Simulation summary

HSE06+D3(BJ)//r2SCAN+rVV10 run on Ir_4 on the (101) surface of α-cristobalite SiO2 bearing 4.9 Cl atoms per nm², lowest-energy isomer identified, without surface reaction (remark: the same calculation in r2SCAN+rVV10 missed its lab check; includes a change of depth between the clusters; a much lower form may have been missed; rests on an intact structure that is metastable against reacting with the surface; the flat form may be barely stable, or a saddle; the heaped form may be barely stable, or a saddle) finished: energy to split into adsorbed clusters of 2 and 2 atoms = 3.43 eV